formula & symmetry & case & method & remark & result \\
\hline
Ru(0001) slab, initially bare, with Br surface coverage of 15.9 atoms per square nanometre & - & 0.76 nm² supercell & rev-vdW-DF2//r2SCAN+rVV10 & a rebuilt layer, which a real surface needn't reach; r2SCAN+rVV10 missed its lab check on level shifts & work function Φ 6.19 eV; ΔΦ relative to the unmodified surface 0.95 eV \\
hexagonal molybdenum monophosphide (MoP) & P$\bar{6}$m2, hexagonal & freestanding 0.65-nm-thick (11$\bar{2}$0)-oriented thin film, 4 ML thick & RPBE on rescaled r2SCAN geometries & this method missed its lab check on elements' work functions & work function 4.42 eV \\
cubic elemental rhodium (Rh) & Fm$\bar{3}$m, cubic & freestanding 0.44-nm-thick (111)-oriented thin film, 2 ML thick & r²SCAN & this method missed its lab check on elements' work functions; the relaxation wasn't fully converged; magnetic here, unlike the bulk, perhaps spuriously & work function 5.19 eV \\
pseudomorphic Ta/Ir(111) & - & 1 ML & r2SCAN+rVV10 & - & work function Φ 5.57 eV; shortest distance between the first layer and substrate Ir atoms 2.75 Å; Bader partial charge per atom in the first layer 0.45 e; absolute Hirshfeld spin moment per atom of the top layer 0.00 μB; d-band center of the top layer relative to the Fermi level 0.95 eV \\
initially bare TiN(100), after adsorbing 5.6 O per nm² & - & 0.71 nm² cell & r2SCAN+rVV10 & a rebuilt layer, which a real surface needn't reach & work function Φ 4.69 eV; ΔΦ relative to the unmodified surface 1.89 eV \\
hexagonal osmium (Os) & P6$_3$/mmc, hexagonal & unsupported Ø 2.12 nm nanowire with [2$\bar{1}$$\bar{1}$0] axial orientation, made, 69-atom repeat unit & RPBE on rescaled r2SCAN geometries & this method missed its lab check on elements' work functions & work function 4.96 eV \\
cubic iridium (Ir) & Fm$\bar{3}$m, cubic & freestanding 1.35-nm-thick (100)-oriented thin film, 7 ML thick & RPBE on rescaled r2SCAN geometries & this method missed its lab check on elements' work functions & work function 5.40 eV \\
cubic cobalt disilicide (CoSi$_2$) & Fm$\bar{3}$m, cubic & freestanding 1.84-nm-thick (111)-oriented thin film, 18 atomic planes, both surfaces ending in Si 0.77 Å above the adjacent Co plane as cut, ordered O overlayer adsorbed on the upper surface at a coverage of 8.2 atoms nm⁻² & r²SCAN & this method missed its lab check on elements' work functions & mean work function φ (upper and lower surfaces) 6.18 eV \\
adlayer of atomic Ti on Si/Ti-terminated C54-TiSi2(131) (axes a < b < c) & - & supercell area of 1.11 nm² & rev-vdW-DF2 & lies above a mixture of thinner and denser layers in rev-vdW-DF2; the program warned about an electronic state & Φ(θ = 10.9 nm⁻²) 3.87 eV; layer-averaged Bader charge of the adsorbates at a surface density of 10.9 nm⁻² 0.38 e; Φ(θ = 12.7 nm⁻²) 4.00 eV; layer-averaged Bader charge of the adsorbates at a surface density of 12.7 nm⁻² 0.36 e \\
pseudomorphic Fe/Cu(111) & - & 3 ML film & r2SCAN+rVV10 & - & work function Φ 5.25 eV; shortest distance between the first layer and substrate Cu atoms 2.56 Å; Bader partial charge per atom in the first layer 0.08 e; absolute Hirshfeld spin moment per atom of the top layer 2.85 μB; d-band center of the top layer relative to the Fermi level -1.06 eV \\
one indium atom on free-standing graphene with a single carbon vacancy whose 3 rim atoms are replaced by nitrogen & - & adsorption configuration, supercell of 71 atoms excluding the adatom & r2SCAN+rVV10 & - & work function of the face carrying the atom 4.42 eV \\
adsorbed C$_6$H$_6$ layer on the Si-terminated (210) surface of TiSi (lattice constants b < c < a) & - & supercell area of 1.95 nm² & rev-vdW-DF2 & - & Φ(θ = 0.5 nm⁻²) 4.28 eV; layer-averaged Bader charge of the adsorbates at a surface density of 0.5 nm⁻² -0.03 e; Φ(θ = 1.0 nm⁻²) 4.05 eV; layer-averaged Bader charge of the adsorbates at a surface density of 1.0 nm⁻² -0.04 e; Φ(θ = 1.5 nm⁻²) 3.88 eV; layer-averaged Bader charge of the adsorbates at a surface density of 1.5 nm⁻² -0.05 e \\
CN adsorbed on Ru/Si-terminated CsCl-type RuSi(110) & - & supercell area of 0.97 nm² & rev-vdW-DF2 & lies above a mixture of thinner and denser layers in rev-vdW-DF2 & Φ(θ = 5.1 nm⁻²) 7.42 eV; layer-averaged Bader charge of the adsorbates at a surface density of 5.1 nm⁻² -0.58 e \\
pseudomorphic gold on a bare ZrN (100) surface & - & 1 ML & r2SCAN+rVV10 & - & work function Φ 4.58 eV; shortest distance between the first layer and substrate Zr atoms 2.86 Å; Bader partial charge per atom in the first layer -0.47 e; absolute Hirshfeld spin moment per atom of the top layer 0.00 μB; d-band center of the top layer relative to the Fermi level -3.35 eV \\
an adlayer of Al(CH3) on Cu(111) & - & 0.9 nm² cell & rev-vdW-DF2 & the surface itself rearranges; at best metastable in rev-vdW-DF2 & Φ(θ = 12.2 nm⁻²) 3.34 eV; layer-averaged Bader charge of the adsorbates at a surface density of 12.2 nm⁻² 0.74 e \\
tetragonal tungsten silicide (WSi$_2$) & I4/mmm, tetragonal & freestanding 1.95-nm-thick (001)-oriented thin film, 15 atomic layers, Si termination top and bottom, bulk-truncated d$_{12}$(Si–W) = 1.29 Å & PBEsol on rescaled r2SCAN geometries & this method missed its lab check on elements' work functions & work function 4.53 eV \\